Calculated properties

## SiGe (Ge content 18.75%)/Si₀.₀₆₂₅Ge₀.₉₀₆₂₅Sn₀.₀₃₁₂₅ heterostructure on Si₀.₅Ge₀.₅(110)
HSE06 + spin-orbit coupling results
CBO (second layer relative to the first layer): 0.236 eV
VBO (first layer relative to the second layer): -0.731 eV
calculated band gap Eg of the first layer: 0.988 eV
calculated band gap Eg of the second layer: 0.493 eV

## tetragonal NaMgZnAlS₄ (I4̄)
PBE0 results
calculated Eg: 4.77 eV

## R3̄m CdCN₂(011̄2) with a P6₃mc GaN(112̄0) overlayer
r2SCAN+rVV10 with HSE06 band edges results
VBO (film relative to the substrate): -0.248 eV
CBO (film relative to the substrate): -0.646 eV

## Co(0001) on a S-terminated 211 MAX-type Ti₂SC(0001) substrate
r2SCAN+rVV10 results
ideal work of separation: 2.41 J/m^2
work of adhesion (capped at twice the metal surface energy): 2.41 J/m^2
Young–Dupré contact angle: 93.2 degrees
metal–substrate distance: 2.00 Å

## R3̄m RbHoO₂(101̄4) with an I4₁/a SrMoO₄(112) overlayer
r2SCAN+rVV10 with HSE06 band edges results
remark: 4f levels left out
VBO (film relative to the substrate): -1.55 eV
CBO (film relative to the substrate): -1.43 eV

## R3c ZnSnO₃(112̄0) covered by P6₃/mmc Ti₂AlN(0001)
r2SCAN+rVV10 with HSE06 band edges results
remark: this method failed a lab check: a barrier's change between two metals on one substrate
n-type Schottky barrier height: -0.459 eV
p-type Schottky barrier height: 3.60 eV

## AlGaN (Al content 18.75%)/AlN heterostructure on Al₀.₈₇₅Ga₀.₁₂₅N(101̄0)
HSE06 + spin-orbit coupling results
CBO (second layer relative to the first layer): 1.04 eV
calculated band gap Eg of the first layer: 3.81 eV
calculated band gap Eg of the second layer: 5.60 eV

## P4̄m2 Ga₂AsP(001) [zincblende (100)] with an I4₁/amd In₂S₃(001) overlayer
r2SCAN+rVV10 with HSE06 band edges results
VBO (film relative to the substrate): -0.589 eV
CBO (film relative to the substrate): -0.418 eV

## Bi2Te3 on GeH
r2SCAN+rVV10 results
interface binding energy: 8.46 meV/Å^2
d_int: 2.87 Å
interface dipole barrier: 0.00728 eV

## P3̄m1 ZrS₂(0001)/P2₁/c As₂S₃(010) interface
r2SCAN+rVV10 results
ideal work of separation: 0.232 J/m^2
shortest distance across the interface: 3.24 Å
potential step due to the interface dipole: 0.0676 eV

## Fm3̄m Au(111)/Fm3̄m Li₂S(111) interface
r2SCAN+rVV10 results
remark: this method failed a lab check: work of separation
ideal work of separation: 0.665 J/m^2

## F4̄3m GaSb(110) covered by P6₃/mmc Ti(0001)
r2SCAN+rVV10 with HSE06 band edges results
remark: this method failed a lab check: a barrier's change between two metals on one substrate
n-type Schottky barrier height: 0.309 eV
p-type Schottky barrier height: 0.305 eV